Formula  Symmetry  Theory  Result
ZrTi5Al3  P63/mcm  r2SCAN  electrons per atom (filled shells, Zr 4d) 3.3; band centre from the Fermi level (filled shells, Zr 4d) -1.60 eV; electrons per atom (filled shells, Ti 3d) 2.9; band centre from the Fermi level (filled shells, Ti 3d) -1.28 eV; electrons per atom (filled shells, Al 3p) 2.6; band centre from the Fermi level (filled shells, Al 3p) -2.21 eV
KH$_{3}$Se$_{2}$O$_{6}$  P2$_{1}$/c  r2SCAN+rVV10  field gradient Vzz (K) -1.43 ×10²¹ V/m²; field gradient's asymmetry (K) 0.26; quadrupole coupling size (K) 2.09 MHz; highest NQR line (K) 1.05 MHz
plumboselite (Pb$_{3}$O$_{5}$Se)  -  r2SCAN+rVV10  mean Bader basin volume (Pb) 24.8 Å³; mean Bader basin volume (Se) 15.3 Å³; mean Bader basin volume (O) 14.1 Å³
Li$_{2}$Ba$_{6}$Pb$_{3}$P$_{12}$O$_{40}$  P$\bar{1}$  r2SCAN  hole mass (at 3° from b) 3.8 m_e; hole mass (at 4° from the normal to the bc plane) 11 m_e
Ga$_{2}$Pt$_{3}$Ge  P2$_{1}$/m  r2SCAN  plasma frequency 4.54 eV; rms Fermi velocity 7.27 ×10⁵ m/s; resistivity times mean free path 18.4 ×10⁻¹⁶ Ω m²; lowest plasma frequency 2.93 eV; highest plasma frequency 6.17 eV; resistivity times mean free path along best axis 10.2 ×10⁻¹⁶ Ω m²
Ga$_{2}$Sr$_{3}$Sb$_{4}$  C2/c  r2SCAN+rVV10  bulk modulus 39 GPa
Zr6AlO  R-3  r2SCAN  shear modulus 43.6 GPa; Young's modulus 116 GPa; Poisson ratio 0.33; density 6.18 g/cm³; hydrostatic bulk modulus 113 GPa; universal anisotropy index 0.97
Zn$_{2}$Au$_{3}$Ca$_{2}$  C2/m  r2SCAN  energy of formation -0.62 eV per atom